| crystal | case | method | remark | Zn 2p3/2 BE (vs. E$_{vac}$ of the adsorbate-free surface, one-point calibration to experiment) [eV] |
|---|---|---|---|---|
| fluorinated wurtzite ZnO(10$\bar{1}$0) (F coverage 11.9 nm⁻²) | surface Zn atom (bonded to 2 F and O, and to F of the adsorbate; 1.1 Å below the adsorbate-free surface's top heavy atom) beside reacted F2 (split into 2 × F (on Zn)), coverage 0.75 per nm² | r2SCAN ΔSCF on r2SCAN+rVV10 geometries | its lab check passed, but had no case like this; the surface is metastable, as it has a lower form; its calibration, in a metal, may not carry over; other products may be lower | 1028.97 |